Calculated properties

adsorbed HCO on Rh(111) with preadsorbed C at 4.0 atoms/nm² (cell cross-section 1.01 nm^2) was studied in rev-vdW-DF2 (remark: this method missed its lab check on clean surfaces; an adsorbed state may be short-lived), where its E_ads − E_ads(clean surface), positive if weaker equals 0.22 eV.

atomic hydrogen bound to Ru(0001) in the presence of 1.9 preadsorbed acac ligands per nm² (1.59 nm² cell, acac: acetylacetonate) was studied in rev-vdW-DF2 (remark: this method missed its lab check on clean surfaces; the clean surface's cell may differ in width), where its E_ads − E_ads(clean surface), positive if weaker equals 0.04 eV.

adsorbed MoCl4 on Mo(110) with preadsorbed O at 6.2 atoms/nm² (cell cross-section 1.12 nm^2) was studied in RPBE//rev-vdW-DF2 (remark: the same calculation in rev-vdW-DF2 missed its lab check on clean surfaces; the layer rearranges into a higher form than its reference, and a lower one may exist; it may split as it lands; an adsorbed state may be short-lived), where its E_ads − E_ads(clean surface), positive if weaker equals 1.19 eV.

atomic nitrogen on the cobalt/silicon-terminated (100) face of CoSi precovered with silicon at 15.4 atoms/nm² (cell cross-section 1.17 nm^2) was studied in r2SCAN+rVV10//rev-vdW-DF2 (remark: the same calculation in rev-vdW-DF2 missed its lab check on clean surfaces; the surface itself rearranges; the energy of spin polarization is rev-vdW-DF2's; the slab's lower magnetic state isn't used), where its E_ads − E_ads(clean surface), positive if weaker equals -1.40 eV.

SiH3SiHSiH3(ads) on CoSi2(111) with Si termination and a precoverage of 16.1 Si/nm² (cell cross-section 1.12 nm^2) was studied in optB88-vdW//rev-vdW-DF2 (remark: the same calculation in rev-vdW-DF2 missed its lab check on clean surfaces; a bond is so stretched that an adsorbate may be little more than its pieces; an adsorbed state may be short-lived), where its E_ads − E_ads(clean surface), positive if weaker equals 0.30 eV.

Within rev-vdW-DF2, HCl adsorbed on CO-precovered Ir(111) with 5.8 CO per nm² (cell cross-section 1.03 nm^2) (remark: this method missed its lab check on clean surfaces; it binds differently on the clean surface) is found to have an E_ads − E_ads(clean surface), positive if weaker of 0.01 eV.

Within rev-vdW-DF2, Cu(hfac)2 adsorbed on Al-terminated θ-CuAl2(001) precovered with 2.7 C2H5 per nm² (1.83 nm² cell, hfac: hexafluoroacetylacetonate) (remark: this method missed its lab check on clean surfaces; the surface itself rearranges; it may split as it lands; it binds differently on the clean surface) is found to have an E_ads − E_ads(clean surface), positive if weaker of 0.41 eV.

SiH3CH3 adsorbed on Si-terminated IrSi(011) (axes b < a < c) precovered with 3.2 (Cp) per nm² (1.57 nm² cell) was studied in r2SCAN+rVV10//rev-vdW-DF2 (remark: the same calculation in rev-vdW-DF2 missed its lab check on clean surfaces; it may split as it lands; the clean surface's cell may differ in width), where its E_ads − E_ads(clean surface), positive if weaker equals 0.17 eV.